compound  case  method  result
o-HfO2 (Pca2₁, polar)  (001) film at -2% biaxial strain  r²SCAN+rVV10  mean Born effective charge on Hf atoms 5.21 e; mean Born effective charge on O atoms -2.61 e
polar orthorhombic (Pca21) Hf0.5Zr0.5O2  (101) film at +3% biaxial strain, one quasi-random Hf16Zr16O64 cell  r²SCAN+rVV10  mean Born effective charge on Hf atoms 5.25 e; mean Born effective charge on Zr atoms 5.34 e; mean Born effective charge on O atoms -2.65 e